Computed values

We ran DFT-r2SCAN on gallium(III) nitride (space group P6$_{3}$mc) (wurtzite, uniaxial strain perpendicular to the (10$\bar{1}$0) plane, in-plane lattice parameters fixed) and found that its d(Ga–N) of the most stretched bond at tensile strain ε = 15% is 2.191 angstrom, its d(Ga–N) of the most stretched bond at tensile strain ε = 16.2% is 2.233 angstrom, its d(Ga–N) of the most stretched bond at tensile strain ε = 18% is 2.311 angstrom and its d(Ga–N) of the most stretched bond at tensile strain ε = 21% is 2.560 angstrom.